Calculated properties

Task: estimate the PBEsol result for CsRbK2Sr4Bi4 (space group No. 107) ((001) in-plane biaxial strain of -1.6%) (remark: doubtful).
Answer: hole mass (harmonic mean over directions) 0.876 m_e

Q: What does rev-vdW-DF2 give for carbon diselenide (CSe2) (space group No. 136) ([110], [001] shear strain component = +1.5%) (remark: doubtful)?
A: The hole mass (harmonic mean over directions) is 0.945 m_e.

Q: What does PBEsol give for In4Ga2AlP7 (space group R3m) (+1% uniaxial strain along [1-100])?
A: The hole mass (harmonic mean over directions) is 0.184 m_e, the energy relative to the unstrained cell is 0.699 meV/atom and the uniaxial stress, positive in tension is 1.003 GPa.

Task: estimate the PBEsol result for ZnGaAlS4 (space group I-4) (-2.4% biaxial strain in the (001) plane) (remark: doubtful).
Answer: hole mass (harmonic mean over directions) 0.501 m_e

Q: What does vdW-DF3-opt1 give for Hf2Pt2GaBi (space group P-4m2)?
A: The hole mass (harmonic mean over directions) is 0.366 m_e, the shear modulus (Hill average) is 55.60 GPa, the Young's modulus (Hill average) is 147.7 GPa, the elastic constant C11 is 226.1 GPa and the elastic constant C12 is 89.56 GPa.

Task: estimate the r2SCAN result for NaInSnTe4 (space group I-4).
Answer: hole mass (harmonic mean over directions) 1.030 m_e

Q: What does r2SCAN give for NaAgIn2Se4 (space group Aem2)?
A: The hole mass (harmonic mean over directions) is 1.131 m_e.

Q: What does r2SCAN+D3(BJ) give for C6Cl4O2 (space group No. 14) (4.5 GPa)?
A: The hole mass (harmonic mean over directions) is 1.558 m_e.

Q: What does r2SCAN+D3(BJ) give for C18H4Cl4As4S4 (space group No. 2) (+1.5% [001] uniaxial strain) (remark: doubtful)?
A: The hole mass (harmonic mean over directions) is 2.427 m_e.

Task: estimate the r2SCAN+D3(BJ) result for C2H10BN (space group No. 14) (remark: doubtful).
Answer: hole mass (harmonic mean over directions) 2.872 m_e

Q: What does r2SCAN+rVV10 give for CAuClSe (space group Cmcm) (-1% biaxial strain in the (010) plane)?
A: The hole mass (harmonic mean over directions) is 1.197 m_e.

Q: What does PBEsol give for K2PdF6 (space group Fm-3m) (remark: doubtful)?
A: The hole mass (harmonic mean over directions) is 4.923 m_e.

Q: What does r2SCAN give for MgNa2SnSe4 (space group I-4)?
A: The hole mass (harmonic mean over directions) is 0.650 m_e.

Q: What does LDA+U give for SrMnTeO6 (space group No. 149)?
A: The hole mass (harmonic mean over directions) is 2.872 m_e and the largest spin moment on one atom is 2.949 μB.

Task: estimate the optPBE-vdW result for ScTeCl (space group No. 59) (remark: doubtful).
Answer: hole mass (harmonic mean over directions) 0.345 m_e

Task: estimate the HSE06+D3 result for C10H10Au2Cl2N2S2 (space group No. 2) (remark: doubtful).
Answer: hole mass (harmonic mean over directions) 5.773 m_e

Q: What does rev-vdW-DF2 give for C4Br2F6Te (space group No. 15) (remark: doubtful)?
A: The hole mass (harmonic mean over directions) is 2.611 m_e.

Q: What does TASK give for zinc-blende cadmium sulphide (space group No. 216) ([110], [001] shear strain component = +0.75%)?
A: The hole mass (harmonic mean over directions) is 0.440 m_e.
In the lab, unstrained CdS (phase not stated) shows a hole mass of 0.8 m_e (weighted average).

Q: What does rVV10 give for C8H18As2O4 (space group No. 12) (remark: doubtful)?
A: The hole mass (harmonic mean over directions) is 3.557 m_e.

Q: What does r2SCAN give for Na2AgRhCl6 (space group No. 225)?
A: The hole mass (harmonic mean over directions) is 2.260 m_e.

Q: What does SOGGA11 give for FeC6Ge2N6 (space group No. 147)?
A: The hole mass (harmonic mean over directions) is 4.352 m_e.

Q: What does r2SCAN give for Ba2MnP2O8 (space group C2/m) (+0.8% biaxial strain in the (001) plane) (remark: doubtful)?
A: The hole mass (harmonic mean over directions) is 1.944 m_e.

Q: What does TASK give for HgZn3S4 (space group No. 156) ((0001) in-plane biaxial strain of -2%)?
A: The hole mass (harmonic mean over directions) is 0.635 m_e.

Task: estimate the HSE06 result for cubic strontium stannate (space group No. 221) ((111) in-plane biaxial strain of -1.5%) (remark: doubtful).
Answer: hole mass (harmonic mean over directions) 0.995 m_e

Task: estimate the r2SCAN result for CdZn3O4 (space group P-4m2).
Answer: hole mass (harmonic mean over directions) 0.377 m_e

Task: estimate the LDA result for HgI2 (space group Cmc21) (remark: doubtful).
Answer: hole mass (harmonic mean over directions) 0.854 m_e
Experiment gives HgI2 (phase not stated) a hole mass of 1.03 m_e (single crystal, in the basal plane, 1.2 K, cyclotron resonance).

Task: estimate the EV93 result for Ga4Al3NP6 (space group R3m).
Answer: hole mass (harmonic mean over directions) 0.347 m_e

Q: What does HSE06+D3 give for Ga2InB3N6 (space group No. 189) (remark: doubtful)?
A: The hole mass (harmonic mean over directions) is 0.480 m_e.

Task: estimate the vdW-DF-cx result for KHCl2 (space group No. 11) (remark: doubtful).
Answer: hole mass (harmonic mean over directions) 2.671 m_e

Task: estimate the PBEsol+D3(BJ) result for LaSO (space group No. 64) ((010) in-plane biaxial strain of -3.6%, no out-of-plane cell relaxation) (remark: doubtful).
Answer: hole mass (harmonic mean over directions) 0.993 m_e

Task: estimate the vdW-DF-cx result for Hf3S5Te (space group P31m).
Answer: hole mass (harmonic mean over directions) 0.350 m_e

Q: What does PBEsol give for Ga4C3 (space group No. 166) (remark: doubtful: the gap is so narrow that the bands may be inverted)?
A: The hole mass (harmonic mean over directions) is 0.365 m_e.